First-principles data

[r2SCAN+rVV10//rev-vdW-DF2] bond scission of adsorbed CNH that gives CN* and H* on molybdenum (110) (remark: not checked against measurements): reaction energy (each species adsorbed separately) = -0.81 eV
[optB88-vdW//rev-vdW-DF2] reaction CH2CHC(O)CHC* + O* → CHCHC(O)CHC* + OH* on the Ru(0001) surface (remark: not checked against measurements): reaction energy (each species adsorbed separately) = 0.60 eV